Calculated properties

## cubic Si (silicon) in #227, interstitial Au at the full screw dislocation core, Burgers vector 1/2⟨110⟩, line along ⟨110⟩, core structure: glide set, reconstructed with a double period, one defect per 15.4 Å of line
r2SCAN results
remark: this method missed its lab check
binding energy to the dislocation in charge state +1 (positive = attractive): 2.15 eV
binding energy to the dislocation in charge state 0 (positive = attractive): 2.41 eV
binding energy to the dislocation in charge state -1 (positive = attractive): 2.58 eV

## Ge(111) with a single hydrogen atom chemisorbed on each first-layer germanium atom, etch step (*Ge)GeCl3 + HF(g) → *GeH + GeCl3F(g) (HF breaking the last Ge-Ge back bond), supercell cross-section 1.25 nm²
HSE06-D3(BJ)//r2SCAN+rVV10 with a ωB97M-V cluster correction results
remark: not checked against measurements
binding energy of the reactant to the surface (negative if bound): -0.22 eV
ΔE (separated reactants → separated products): 0.61 eV
adsorbed product complex energy with respect to the isolated reactants: 0.28 eV
desorption energy E_des of the volatile product: 0.33 eV